DFT results

Mn4Pd5Pt4 (I4/m)
functional: r2SCAN
manganese electric field gradient (V_zz): -1.77 ×10²¹ V/m²
asymmetry parameter η of the Mn EFG tensor: 0.14
magnitude of the Mn quadrupole coupling constant: 14.1 MHz
highest NQR transition frequency for Mn: 4.21 MHz

monoclinic AgTeCl (No. 12)
functional: r²SCAN+rVV10
average interband ε₂ between 800 and 2500 nm: 5.4

monoclinic GeAsTe3 (No. 11)
functional: r²SCAN+rVV10
volume-normalised absorption cross-section of a small spherical particle in water over 400–700 nm: 8.4 μm²/μm³
volume-normalised absorption cross-section of a small spherical particle in water over 700–1350 nm: 3.2 μm²/μm³

tetragonal La3Sn (No. 139)
functional: r2SCAN
ε_2 at 3 eV excluding the intraband (Drude) term: 13
ε_2 at 5 eV excluding the intraband (Drude) term: 7.6

MgCd2ZnSe4 (I-4)
functional: r²SCAN+rVV10
hydrostatic pressure coefficient of the energy gap: 57.1 meV/GPa
calculated band-gap deformation potential dE_g/d ln V: -3.21 eV
calculated direct band gap deformation potential ∂E_g,dir/∂ln V: -3.21 eV
incompressibility K: 56.2 GPa

NASICON-type Na4Hf2Ge3O12
functional: r2SCAN
convex hull distance ΔE_hull: 9 meV atom⁻¹
cohesion energy: 5.45 eV/atom
crystal density: 4.96 g/cm³
energy of formation including the spin-orbit interaction: -2.463 eV/atom

orthorhombic EuUO3 (No. 62)
functional: HSE06
calculated band gap: 2.09 eV

monoclinic NaBiO2 (No. 15)
functional: r2SCAN
mean atoms-in-molecules (AIM) basin volume for Na: 8.7 Å3
mean atoms-in-molecules (AIM) basin volume for Bi: 20.5 Å3
mean atoms-in-molecules (AIM) basin volume for O: 16.5 Å3

full-Heusler Co2FeGe
functional: HSE06
calculated band gap: 0.00 eV

tetragonal RaLaFeO4 (No. 107)
functional: HSE06
size of the largest magnetic moment inside any iron atomic sphere: 3.84 Bohr magnetons
size of the largest magnetic moment inside any oxygen atomic sphere: 0.19 Bohr magnetons

triclinic Ca13Nb3Si8O36 (No. 1)
functional: r2SCAN
bulk elastic modulus: 102 GPa

hexagonal Mn4Sb3Te (No. 187)
functional: r2SCAN
atomic volume: 22.6 A^3/atom

hexagonal BaPd3In2 (No. 191)
functional: r2SCAN
Pd–In nearest-neighbor distance: 2.74 angstrom
Ba–In nearest-neighbor distance: 3.46 angstrom

orthorhombic Y4Cu5As8 (No. 38)
functional: r2SCAN
plasma energy ħω_p: 3.98 eV
√⟨v_F²⟩: 9.09 ×10⁵ m/s
ρ·λ: 32.3 ×10⁻¹⁶ Ω m²
plasma frequency along the direction where it is lowest: 0.86 eV
ħω_p (max): 4.92 eV
product of bulk resistivity and mean free path (ρ_0λ) along the optimal axis: 21.5 ×10⁻¹⁶ Ω m²

RuCuZn2 (Fm-3m)
functional: r2SCAN
electron occupation of the 4d subshell per ruthenium atom: 8.1
barycentre of the filled part of the Ru 4d band referenced to the Fermi energy: -1.78 eV
electron occupation of the 3d subshell per copper atom: 9.8
barycentre of the filled part of the Cu 3d band referenced to the Fermi energy: -3.18 eV
electron occupation of the 3d subshell per zinc atom: 10
barycentre of the filled part of the Zn 3d band referenced to the Fermi energy: -7.25 eV

cubic MgO (No. 225)
functional: r²SCAN shifted to the HSE06 gap
zero-frequency electronic refractive index: 1.68
ion-clamped dielectric constant: 2.84
refractive index at a wavelength of 589 nm: 1.70
Abbe number (ν_d): 68
direct absorption onset at α = 1 μm⁻¹: 6.54 eV
calculated onset energy in excess of the band gap E_g: 0.00 eV
measured: refractive index = 1.7 (approximate), electronic permittivity = 2.95 (NaCl type, infrared reflectivity oscillator fit)